Crystal, Space group, System, Method, Remark, Work function φ [eV], lab value
Si₂CGe(112̄0) surface, R3m, film thickness 6.7 Å, PBEsol, -, 4.54, -
HfSSe, -, "neutral missing S atom in a sheet, 36 atoms per supercell", PBE, doubtful, 4.72, -
Ta₂WSi₆(001) surface, C222, film thickness 13.1 Å, PBE, -, 4.01, -
Ni₂In₃(0001) surface, P3̄m1, film thickness 15.9 Å, PBE, -, 4.00, -
Ta3MoSe5S3, -, sheet, PBE, -, 5.52, -
TaS₂, -, "substitutional Cl on the S site in a sheet, site fraction 1/24", PBEsol, -, 5.25, -
RuNi₂Si₆(110) surface, Immm, film thickness 12.7 Å, PBE, -, 4.94, -
FeB, Cmcm, "(001) surface, 8.9 Å film", PBEsol, -, 5.12, FeB (Pnma): work function = 3.6 eV
FeNiB2, Pmn21, "(010) surface, 10.2 Å film", PBEsol, -, 4.55, -
pyrite-type PtBi₂(001) surface, -, film thickness 13.4 Å, PBE, -, 4.15, -
CoNi₂Si₆(001) surface, Immm, film thickness 22.6 Å, PBEsol, -, 4.87, -
FeMoSi2, P21, "(100) surface, 9.3 Å film", vdW-DF-cx, -, 4.03, -
Co₂AgCu₂(001) surface, C2/m, film thickness 4.3 Å, PBEsol, -, 4.25, -
Fe₂CoPd(110) surface, P4/mmm, film thickness 3.8 Å, revPBE, -, 4.27, -
1T-TiSSe, -, "freestanding sheet, 3L", LDA, doubtful, 5.74, -
Zr₂TaC₃(101̄0) surface, P3̄m1, film thickness 11.2 Å, PBEsol, -, 3.59, -